DFT results

| compound | system | method | remark | result |
|---|---|---|---|---|
| clean Ru(0001) | tetrakis(dimethylamido)hafnium adsorbed on a full inhibitor layer of butyltrihydroxysilane (bound by Si(nBu)(OH)3 → SiC4H11O3* + ½ H2; 5.1 per nm²), 1.57 nm² cell | transition-state theory on r2SCAN+rVV10 | not checked against measurements; with estimated vibrations | log10 of the first-order rate constant for molecular desorption in s⁻¹ at 150 °C 12.4 |
| bare TiN(100) slab | reaction SiMe2(nOct)(NMe2) → SiMe2(nOct)* + NMe2* (SiMe2(nOct)(NMe2) = (dimethylamino)dimethyl(octyl)silane), 1.78 nm² cell, gas at 10 Pa | transition-state theory on r2SCAN+rVV10 | this method missed its lab check on sticking probabilities; crowded by its periodic images; with estimated vibrations | log10 of the prefactor of the reaction from the adsorbed state in s⁻¹ at 250 °C 12.6; decadic logarithm of the rate coefficient in s⁻¹ for reaction out of the adsorbed state at 250 °C -1.5 |
| amorphous SiO₂ surface bearing 4.1 OH groups per nm² | reaction O-H* + Mn(iPr-amd)2 → O-Mn(iPr-amd)* + HiPr-amd (Mn(iPr-amd)2 = bis(N,N'-diisopropylacetamidinato)manganese) at a full inhibitor layer of (dimethylamino)trimethylsilane (bound by SiMe3(NMe2) + H* → SiC3H9* + C2H7N; 2.8 per nm²), 1.45 nm² cell | optB88-vdW//r2SCAN+rVV10 | not checked against measurements; a higher saddle may lie on the way; one patch of a glass that a learned potential made; the slab has a lower form | ΔE‡ relative to the separated reactants 1.89 eV; energy barrier with respect to the adsorbed state 3.18 eV |
| amorphous HfO₂ surface bearing 6.7 OH groups per nm² | reaction Hf(NEtMe)4 → HfC12H32N4(H)* (in which the surface's O-H bond parts, with what it took from the surface in brackets; Hf(NEtMe)4 = tetrakis(ethylmethylamido)hafnium) at a full inhibitor layer of bis(dimethylamino)dimethylsilane (bound by SiMe2(NMe2)2 + H* → SiC4H12N* + C2H7N; 1.7 per nm²), 1.19 nm² cell | ωB97M-V//r2SCAN+rVV10 | not checked against measurements; one patch of a glass that a learned potential made | ΔE‡ relative to the separated reactants -0.64 eV; ΔETS, inhibited minus uninhibited surface, each at its best site 1.01 eV |
| clean W(110) | reaction [C5H8N]* + Hf(NMe2)4 → NMe2* + [C5H8N]Hf(NMe2)3* (Hf(NMe2)4 = tetrakis(dimethylamido)hafnium) at a full inhibitor layer of pentanenitrile (bound by BuCN → C5H8N* + ½ H2; 2.7 per nm²), 1.48 nm² cell | r2SCAN+rVV10 | not checked against measurements; the top may be a constrained point on the way into the layer | ΔE‡ relative to the separated reactants 0.43 eV; energy barrier with respect to the adsorbed state 1.35 eV |
| clean Mo(110) | reaction Hf(MeCp)2Me2 → HfC12H13* + H* + CH3* + CH3* (in which further bonds part too; Hf(MeCp)2Me2 = dimethylbis(methylcyclopentadienyl)hafnium), 1.12 nm² cell | r2SCAN+rVV10 | not checked against measurements; other bonds change too | ΔE, separated reactants → adsorbed products -4.19 eV |
| amorphous Al₂O₃ surface bearing 7.2 OH groups per nm² | reaction Ru(dmpd)2 → Ru(dmpd)* + dmpd* (Ru(dmpd)2 = bis(2,4-dimethylpentadienyl)ruthenium), 2.22 nm² cell | HSE06-D3(BJ)//r2SCAN+rVV10 | r2SCAN+rVV10 missed its lab check on barriers; a higher saddle may lie on the way; an approximate top, which may be no true saddle; one patch of a glass that a learned potential made; other bonds change too; the slab has a lower form | energy barrier with respect to the adsorbed state 2.83 eV; ΔE‡ relative to the separated reactants 1.54 eV |
| bare Cu(111) | reaction HfCp2Me2 → HfC11H13* + CH3* (HfCp2Me2 = bis(cyclopentadienyl)dimethylhafnium) at a full inhibitor layer of aniline (bound by aniline → C6H6N* + ½ H2; 5.4 per nm²), less one molecule per cell,, 1.48 nm² cell | rev-vdW-DF2//r2SCAN+rVV10 | not checked against measurements; a surface atom is drawn up, over an unknown barrier; from a constrained structure, not a true saddle | ΔE‡ relative to the separated reactants 4.09 eV; energy barrier with respect to the adsorbed state 4.59 eV; ΔETS, inhibited minus uninhibited surface, each at its best site 4.03 eV |